Simulation summary

* ZnGaInO4 (P2/m), complex of O-site N and the O vacancy, row-ordered Ga/Zn, charge state -1, C1 symmetry: RPBE at r2SCAN's lattice mean N–Ga distance (defect N to 2 Ga neighbours) 1.875 Å